vdW-DF-cx predicts that La2ScAlO6 (P4/mbm) (remark: doubtful: it includes the strain energy of another functional's geometry) has a ΔE_f of -3.64 eV per atom.
PBEsol gives HfNbN2 (P4/mmm) a ΔE_f of -1.60 eV per atom.